Computed values

Within AFQMC on the volume (with the RPA's size correction), tetragonal BiF3OPb in P4/nmm, #129 is found to have an AFQMC atomic volume of 15.91 Å³/atom, an auxiliary-field quantum Monte Carlo correction to the volume of -1.5 % and an AFQMC bulk modulus of 104 GPa.
Within r²SCAN, tetragonal GaMoN5Zr2 in I-4m2, #119 (remark: the magnetic order is undecided) is found to have a total magnetic moment per atom of 0.06 μB per atom.
hexagonal Hf2NbO6 in P6_3/mmc, #194 was studied in r²SCAN (remark: the magnetic order is undecided), where its highest magnetic moment on any atom equals 0.56 μ_B, its magnetization equals 0.10 T, its Fermi-level spin polarization magnitude equals 100 % and its energy of the lowest non-ferromagnetic order relative to the ferromagnetic state equals 0.0 meV per magnetic atom.
Within r²SCAN, the (001) surface of NaMgSb in P4/nmm is found to have a γ_surf of 0.25 J/m^2.